Calculated properties

Compound & Symmetry & Method & Result \\
\hline
Ta3NbV4O20 & Pm & r²SCAN & theoretical direct gap E_g^dir 2.50 eV \\
Ba2Nb5O9 & P4/mmm & r²SCAN & bulk elastic modulus 194 GPa \\